HSE06 gives Ti on Hf's site next to a vacancy of O in monoclinic HfO2 [P21/c] (on the O site with 3 Hf neighbours at a mean 2.08 Å, net spin 2 μB at charge 0 and 1 μB at charge -1, in a metastable form at charge -1) (remark: the host also self-traps holes; such values missed their lab check) an emission width at 0 K (hole capture at charge -1) of 0.49 eV.

r2SCAN gives the point defect N_O in A-type lanthanum oxide (total spin moment of 1 μB in the 0 charge state and 0 μB in the -1 charge state) (remark: such values missed their lab check) an emission width at 0 K (electron capture at charge 0) of 0.42 eV.

HSE06 gives the point defect Ag_Si in zinc-blende SiGe (ordered alloy, total magnetic moment 2 μB for q = +1 and 1 μB for q = 0) (remark: the spin is unsure; such values missed their lab check) an emission width at 0 K (electron capture at charge +1) of 0.06 eV and an emission width at 0 K (hole capture at charge 0) of 0.06 eV.

r2SCAN gives the (S_Si + Sb_Si) complex in diamond cubic silicon (total spin moment of 0 μB in the +1 charge state and 1 μB in the 0 charge state) (remark: it has rearranged away from the named sites; depends on the cell's size; such values missed their lab check) an emission width at 0 K (hole capture at charge 0) of 0.07 eV.